Crystal  Case  Method  Remark  Result
the reaction PF2* → PF* + F* on Ru(0001)  -  optB88-vdW//rev-vdW-DF2  the same calculation in rev-vdW-DF2 missed its lab check  activation barrier relative to the adsorbed reactant 0.62 eV
AlCl2(a) → AlCl(a) + Cl(a) on the Mo(110) facet  -  RPBE//rev-vdW-DF2  -  activation barrier relative to the adsorbed reactant 0.05 eV
decomposition of surface-bound O2 to 2 surface-bound oxygen atoms on Rh(111) already carrying 6.0 O per nm²  1.01 nm² cell  optB88-vdW//rev-vdW-DF2  the same calculation in rev-vdW-DF2 missed its lab check on clean surfaces' barriers  activation barrier relative to the adsorbed reactant 0.40 eV; reverse reaction barrier with respect to separately adsorbed products 2.33 eV; transition-state destabilisation relative to the clean surface, both energies referenced to the gas (positive = less stable) 0.69 eV